Simulation summary

According to HSE06, the neutral Zr vacancy (next to 4 Co and 3 Si) in Zr<sub>2</sub>CoSi (space group #26) (supercell size: 32 atoms, reference: pure elements) (remark: doubtful: it includes the strain energy of another functional's geometry) has a formation enthalpy of 4.31 eV.

At the r2SCAN level, neutral antisite Pd on the Au sublattice (next to 4 Au and 8 Pd) in Pd<sub>3</sub>Au<sub>4</sub> (space group #71) (supercell size: 35 atoms, chemical potential limit: Au-rich) shows a formation enthalpy of 0.50 eV.

According to vdW-DF2, the neutral Se vacancy (site 4 of 9) in Ta<sub>2</sub>Se<sub>9</sub> (space group #2) (supercell size: 44 atoms, chemical potential limit: Ta-rich) (remark: doubtful: it includes the strain energy of another functional's geometry) has a formation enthalpy of -0.27 eV.

According to r2SCAN, the neutral I vacancy (site 2 of 2) in a sheet of ZrI<sub>2</sub> (supercell size: 36 atoms, chemical potential limit: I-rich) (remark: doubtful: it includes the strain energy of another functional's geometry) has a formation enthalpy of 3.02 eV.

According to r2SCAN+SOC, the neutral Ge vacancy (site 2 of 5) in Ge<sub>5</sub>Si<sub>5</sub>C<sub>2</sub> (space group #1) (supercell size: 48 atoms, reference: pure elements) (remark: doubtful: it includes the strain energy of another functional's geometry) has a formation enthalpy of 1.17 eV.

According to r2SCAN, the neutral Y vacancy in Y<sub>2</sub>Ir<sub>4</sub>CuP<sub>3</sub> (space group #115) (supercell size: 40 atoms, reference: pure elements) has a formation enthalpy of 4.34 eV.

At the LDA level, the neutral Al vacancy (site 3 of 6) in PtNiCu<sub>2</sub>Al<sub>6</sub> (space group #156) (supercell size: 30 atoms, reference: pure elements) (remark: doubtful: it includes the strain energy of another functional's geometry) shows a formation enthalpy of 1.83 eV.

At the HSE06 level, neutral antisite Ru on the Al sublattice (next to 2 Co, 4 Rh and 2 Ru) in Ru<sub>2</sub>Rh<sub>3</sub>CoAl<sub>6</sub> (space group #139) (supercell size: 24 atoms, reference: pure elements) (remark: doubtful: it includes the strain energy of another functional's geometry) shows a formation enthalpy of 2.15 eV.

At the LDA level, the neutral S vacancy (site 6 of 7) in MgZn<sub>7</sub>S<sub>7</sub>Te (space group #1) (supercell size: 32 atoms, reference: pure elements) (remark: doubtful: it includes the strain energy of another functional's geometry) shows a formation enthalpy of 4.20 eV.

At the vdW-DF3-opt1 level, a neutral Hf-on-Ta antisite in Hf2TiTaN (space group P4/mmm) (30-atom cell, from the pure elements) (remark: doubtful: it includes the strain energy of another functional's geometry) shows a formation enthalpy of -0.10 eV.

According to PET-OMAD-S (machine-learned potential), the neutral Al vacancy in Y<sub>2</sub>PtAl (space group #123) (supercell size: 32 atoms, reference: pure elements) has a formation enthalpy of 1.10 eV.

At the LDA level, the neutral Zn vacancy (site 3 of 5) in CdZn<sub>5</sub>S<sub>4</sub>Se<sub>2</sub> (space group #6) (supercell size: 24 atoms, reference: pure elements) (remark: doubtful: it includes the strain energy of another functional's geometry) shows a formation enthalpy of 3.81 eV.

According to rVV10, a neutral vacancy on the Br sublattice (site 3 of 8) in Ca2HfThBr12 (space group Pmm2) (supercell size: 32 atoms, reference: pure elements) has a formation enthalpy of 3.24 eV.

At the r2SCAN level, the neutral Cd vacancy (site 5 of 5) in Cd<sub>5</sub>ZnS<sub>6</sub> (space group #6) (supercell size: 24 atoms, reference: pure elements) shows a formation enthalpy of 4.42 eV.

According to HSE06, the neutral Ge vacancy in La<sub>5</sub>Co<sub>2</sub>Ge (space group #69) (supercell size: 32 atoms, reference: pure elements) (remark: doubtful: it includes the strain energy of another functional's geometry) has a formation enthalpy of 2.38 eV.

At the PET-OMat-S (machine-learned potential) level, neutral antisite In on the Ga sublattice in MgIn<sub>4</sub>Ga<sub>4</sub> (space group #139) (supercell size: 27 atoms, reference: pure elements) (remark: doubtful: it relaxed to a cell whose proportions differ from the given one's by over 8%) shows a formation enthalpy of -0.03 eV.

At the LDA level, the neutral Zn vacancy (8-fold site) in Ca<sub>2</sub>Au<sub>4</sub>Zn<sub>3</sub>Sn (space group #115) (supercell size: 30 atoms, reference: pure elements) (remark: doubtful: it includes the strain energy of another functional's geometry) shows a formation enthalpy of 1.08 eV.

According to r2SCAN, neutral interstitial S in BeCdSSe (space group #156) (supercell size: 36 atoms, reference: pure elements) has a formation enthalpy of 0.11 eV.

At the r2SCAN level, a neutral As vacancy in BaCuAs (space group P63/mmc) (24-atom cell, from the pure elements) shows a formation enthalpy of 3.81 eV.

According to LDA, the neutral Ga vacancy (site 1 of 4) in Y<sub>2</sub>AgGa<sub>9</sub> (space group #123) (supercell size: 24 atoms, reference: pure elements) (remark: doubtful: it includes the strain energy of another functional's geometry) has a formation enthalpy of 0.55 eV.

At the SevenNet-0 (machine-learned potential) level, the neutral Ga vacancy in Ca<sub>2</sub>GaBi<sub>4</sub> (space group #139) (supercell size: 28 atoms, reference: pure elements) shows a formation enthalpy of -0.10 eV.

At the r2SCAN+SOC level, neutral interstitial S in InGaS<sub>2</sub> (space group #140) (supercell size: 32 atoms, reference: pure elements) (remark: doubtful: it includes the strain energy of another functional's geometry) shows a formation enthalpy of 1.76 eV.

According to SOGGA, neutral antisite Co on the Mn sublattice in Ti<sub>2</sub>MnIr<sub>2</sub>CoAl<sub>2</sub> (space group #115) (supercell size: 32 atoms, reference: pure elements) (remark: doubtful: it includes the strain energy of another functional's geometry) has a formation enthalpy of -0.19 eV.

At the HSE06 level, a neutral Ti vacancy (site 2 of 2) in Ti3PtSe6 (space group R-3) (30-atom cell, from the pure elements) (remark: doubtful: it includes the strain energy of another functional's geometry) shows a formation enthalpy of 3.96 eV.

According to r2SCAN+SOC, a neutral Sr vacancy (next to 1 Au, 8 Sn and 5 Sr) in Sr5Au2Sn5 (space group C2/m) (36-atom cell, from the pure elements) has a formation enthalpy of 2.28 eV.

At the r2SCAN level, a neutral B-on-Co antisite in MgScCo4B4 (space group P4/mmm) (40-atom cell, from the pure elements) shows a formation enthalpy of 1.57 eV.

According to HSE06, a neutral N-on-C antisite in CrNbCN (space group R3m) (28-atom cell, from the pure elements) (remark: doubtful: it includes the strain energy of another functional's geometry) has a formation enthalpy of -1.00 eV.

At the SevenNet-l3i5 (machine-learned potential) level, the neutral Mg vacancy in MgCdZn<sub>2</sub>O<sub>4</sub> (space group #25) (supercell size: 32 atoms, reference: pure elements) shows a formation enthalpy of 7.62 eV.

At the r2SCAN-L level, neutral N at an interstitial site in NbAu<sub>2</sub>Zn<sub>3</sub> (space group #123) (supercell size: 24 atoms, reference: pure elements) (remark: doubtful: it includes the strain energy of another functional's geometry) shows a formation enthalpy of -0.43 eV.

At the PET-MAD-S 1.6 (machine-learned potential) level, the neutral Ga vacancy (5-fold site) in Ca<sub>2</sub>CuGa<sub>3</sub>Al<sub>4</sub> (space group #115) (supercell size: 30 atoms, reference: pure elements) shows a formation enthalpy of 1.52 eV.

At the r2SCAN level, neutral antisite Pt on the Fe sublattice in Cr<sub>2</sub>FePt<sub>9</sub> (space group #123) (supercell size: 48 atoms, reference: pure elements) shows a formation enthalpy of 1.36 eV.

At the r2SCAN+D4 level, the neutral S vacancy (site 1 of 3) in Zn<sub>4</sub>S<sub>3</sub>Te (space group #160) (supercell size: 32 atoms, reference: pure elements) shows a formation enthalpy of 4.28 eV.